[PBEsol] Mg3Y3Pt2Al (space group P-62m, #189): incompressibility = 79 GPa
[r²SCAN] Y4PtCu3 (space group Pmm2): incompressibility = 79 GPa